Simulation summary

| Crystal | System | Method | Remark | F binding energy relative to interstitial F 5.1 Å into a-Al2O3, positive if bound, EF at the CBM of a-Al2O3 [eV] |
|---|---|---|---|---|
| an O vacancy with added F near the interface of amorphous Al2O3 on amorphous SiO2 | 2.1 Å into the amorphous Al2O3 from interface 1 | r²SCAN | one site in one model; includes a wider rearrangement of the stack; not checked against measurements | -0.12 |